DFT results

crystal  space group  case  functional  remark  result
GaAs  -  nearest-neighbor Cu_Ga–Zn_Ga pair  hybrid DFT (HSE06)  shallow levels aren't counted  highest stable q 0 e; lowest stable charge state -3 e
ZnTa2O6  Pbcn, orthorhombic  H_i center, growth conditions giving the lowest defect formation energy  r2SCAN with HSE06 band edges  further charges may be stable  formation energy with the Fermi level at midgap -0.31 eV
Mn5Si3-type Zr5Si3  P63/mcm  (0001) surface, ending in half a plane of Zr over Zr3Si3  DFT (r2SCAN)  -  Zr surface-atom displacement along the outward normal, referenced to the slab center -0.06 angstrom
MnSeO4  Pnma  neutral Se vacancy, Se-rich  r2SCAN+U  -  energy of formation with atoms fixed at their unrelaxed positions 11.34 eV; change in total magnetization 0.0 μ_B
ZnGeAsP  Cc  (010) surface, ending in ZnGeAsP over ZnGeAsP  DFT (r2SCAN)  -  unoccupied surface-state position below the conduction band edge 0.54 eV; mean in-plane tensile surface stress 0.7 N/m
PdF4  Fdd2  interstitial F  r2SCAN with HSE06 band edges  -  E(0/+) - E_VBM 1.01 eV; E_CBM - E(0/+) 1.97 eV; E(−/0) - E_VBM 2.36 eV; E_CBM - E(−/0) 0.62 eV
Sr2ZnSi2O7  P-421m, tetragonal  Li_Zn center  hybrid DFT (HSE06)  further charges may be stable  E(−/0) - E_VBM 0.79 eV; E_CBM - E(−/0) 5.02 eV
BiMgVO5  P21/c, monoclinic  Pm_Bi center, growth conditions giving the lowest defect formation energy  r2SCAN with HSE06 band edges  further charges may be stable  E_f(q = +2, EF = E_VBM) 0.01 eV; E_f(q = +1, EF = E_VBM) 0.11 eV; E_f(q = 0, EF = E_VBM) 0.81 eV